Chlorine on the sulfur site (next to 2 Cu and 2 Fe) in CuFe₂S₃ (space group Pnma) (1/12 substitution) was studied in optB88-vdW, where its spin polarization near the Fermi level equals -0.86 %, its net magnetic moment of the simulation cell (spin only) equals 0.530 Bohr magnetons and its highest spin moment of any atom equals 0.086 Bohr magnetons.

Within DFT (PBEsol), a (11-20)-oriented EuAl₂Ge₂ surface (space group P-3m1) (thickness t = 4.2 Å) is found to have a spin polarization near the Fermi level of 94.78 % and a highest spin moment of any atom of 6.819 Bohr magnetons.

Pt₄NiAu (space group P4/mmm) was studied in DFT (r2SCAN) (remark: doubtful), where its spin polarization near the Fermi level equals -24.79 %.

Within r²SCAN+rVV10, Zn substituting for Fe (site 2 of 3) in Hf6Fe5Ni (space group C2/m) (1 in 10) is found to have a spin polarization near the Fermi level of 6.01 % and a highest spin moment of any atom of 1.286 Bohr magnetons.